{"formula": "HI on Ru(0001) with 5.9 preadsorbed C2H5 per nm²", "case": "cell cross-section 1.02 nm^2", "xc": "r²SCAN+rVV10//rev-vdW-DF2", "remark": "the same calculation in rev-vdW-DF2 missed its lab check on clean surfaces", "adsorption energy (negative if bound) [eV]": -0.29}
{"formula": "Br-precovered Mo(321) (7.2 Br per nm²) with adsorbed BH3", "case": "cell cross-section 1.11 nm^2", "xc": "optB88-vdW//rev-vdW-DF2", "remark": "the same calculation in rev-vdW-DF2 missed its lab check on clean surfaces", "adsorption energy (negative if bound) [eV]": -2.18, "change in adsorption energy from the clean surface (positive if weaker) [eV]": 0.46}
{"formula": "adsorbed SiH2Cl2 on clean InAs(110)", "case": "associative (non-dissociative) adsorption at 0.64 nm⁻²", "xc": "rev-vdW-DF2//r²SCAN+rVV10", "remark": "the same calculation in r2SCAN+rVV10 missed its lab check; at best metastable, as a reacted form is lower in r2SCAN+rVV10", "adsorption energy (negative if bound) [eV]": -0.43}
{"formula": "CH3/CH-covered tetragonal WSi2(112) (Si-terminated, 4.8 CH/nm²)", "case": "cell cross-section 1.24 nm^2", "xc": "RPBE//rev-vdW-DF2", "remark": "the same calculation in rev-vdW-DF2 missed its lab check on clean surfaces; the surface itself rearranges", "adsorption energy (negative if bound) [eV]": -2.56, "change in adsorption energy from the clean surface (positive if weaker) [eV]": -0.02}
{"formula": "octafluorocyclobutane adsorbed on bare InP(110)", "case": "coverage 0.68 per nm², intact", "xc": "r²SCAN+rVV10", "remark": "this method missed its lab check", "adsorption energy (negative if bound) [eV]": -0.47}
{"formula": "SiMe3(NMe2) adsorbed on GaN(0001), with three Cl for every four top Ga atoms", "case": "associative (non-dissociative) adsorption at 0.95 nm⁻²", "xc": "rev-vdW-DF2//r²SCAN+rVV10", "remark": "not checked against measurements; the gap nearly closes, so it's sensitive to the cell and method; the slab has an unscreened polarization field", "adsorption energy (negative if bound) [eV]": -0.46}
{"formula": "trisilylamine adsorbed on Ge(100)-(2×1), with one OH and one H on each dimer, and every OH on the same side of the row", "case": "associative (non-dissociative) adsorption at 0.78 nm⁻²", "xc": "HSE06-D3//r²SCAN+rVV10", "remark": "not checked against measurements; at best metastable, as a reacted form is lower in r2SCAN+rVV10", "adsorption energy (negative if bound) [eV]": -0.75}
{"formula": "Ni(Me-amd)2 adsorbed on Ni/Si-terminated NiSi(111) precovered with 7.8 Ni per nm²", "case": "1.54 nm² cell, Me-amd: N,N'-dimethylacetamidinate", "xc": "rev-vdW-DF2", "remark": "this method missed its lab check on clean surfaces; the surface itself rearranges", "adsorption energy (negative if bound) [eV]": -4.75, "change in adsorption energy from the clean surface (positive if weaker) [eV]": 0.12}
{"formula": "Si2Cl6 adsorbed on Si-terminated Mo3Si(110) precovered with 3.0 N(CH3)2 per nm²", "case": "1.35 nm² cell", "xc": "RPBE//rev-vdW-DF2", "remark": "the same calculation in rev-vdW-DF2 missed its lab check on clean surfaces", "adsorption energy (negative if bound) [eV]": 0.30}
{"formula": "AlF adsorbed on Al-terminated D023-ZrAl3(110)", "xc": "rev-vdW-DF2", "remark": "this method missed its lab check", "adsorption energy (negative if bound) [eV]": -1.65, "formation energy (against Al(s), HF(g) and H2(g)) [eV]": -1.59}
{"formula": "NiCp(NO) adsorbed on Ni-terminated δ-Ni2Si(100) (axes b < a < c) precovered with 15.3 Si per nm²", "case": "cell cross-section 1.05 nm^2", "xc": "RPBE//rev-vdW-DF2", "remark": "the same calculation in rev-vdW-DF2 missed its lab check on clean surfaces", "adsorption energy (negative if bound) [eV]": -1.01}
{"formula": "Cu(iPr-amd) adsorbed on Al-terminated θ-CuAl2(001) precovered with 2.7 CH3CH(CH2)CH3 per nm²", "case": "1.83 nm² cell, iPr-amd: N,N'-diisopropylacetamidinate", "xc": "optB88-vdW//rev-vdW-DF2", "remark": "the same calculation in rev-vdW-DF2 missed its lab check on clean surfaces; the surface itself rearranges; the layer rearranges into a lower form than its reference; the search may have missed a lower arrangement of the layer", "adsorption energy (negative if bound) [eV]": -4.77, "change in adsorption energy from the clean surface (positive if weaker) [eV]": -0.34}
{"formula": "SiH2Cl2 on the bare (001) surface of anatase TiO2", "case": "associative (non-dissociative) adsorption at 0.78 nm⁻²", "xc": "HSE06-D3//r²SCAN+rVV10", "remark": "not checked against measurements; partly dissociated, with a bond stretched by over 18%; the real surface's reconstruction is left out; the surface is metastable, as it has a lower form; at best metastable, as a reacted form is lower in r2SCAN+rVV10", "adsorption energy (negative if bound) [eV]": -2.21}
{"formula": "Ir(100) with adsorbed CH2CF2", "xc": "rev-vdW-DF2", "remark": "this method missed its lab check", "adsorption energy (negative if bound) [eV]": -1.66, "formation energy (against CH4(g), HF(g) and H2(g)) [eV]": 2.07}
{"formula": "TaCl5 on amorphous HfO2 bearing 6.7 nm⁻² F", "case": "associative (non-dissociative) adsorption at 0.84 nm⁻²", "xc": "RPBE-D3//r²SCAN+rVV10", "remark": "not checked against measurements; one small patch, and a learned potential made the glass; the surface is metastable, as it has a lower form", "adsorption energy (negative if bound) [eV]": -1.40}
{"formula": "surface-bound cyclo-CH2CH2CH2CH2CH2 on Si-terminated, (210)-oriented HfSi (unit cell with b < c < a)", "xc": "r²SCAN+rVV10//rev-vdW-DF2", "remark": "the same calculation in rev-vdW-DF2 missed its lab check", "adsorption energy (negative if bound) [eV]": -0.67, "formation energy (against CH4(g) and H2(g)) [eV]": 3.26}